compound, space group, system, method, cleaving energy [J/m^2]
WMoS4, Pmma, "two-dimensional (2D) nanosheet, 3 layers", PBE+D3(BJ), 0.6
BiSbSe2Te, R3m, "sheet, 3 layers", PBE+D3(BJ), 0.4
MoSSe, P-3m1, "two-dimensional (2D) nanosheet, 2 layers", PBE+D3(BJ), 0.5
SnPtS2Se2, P2/m, "sheet, 1 layer", PET-MAD-S 1.6+D3(BJ) (machine-learned potential), 0.4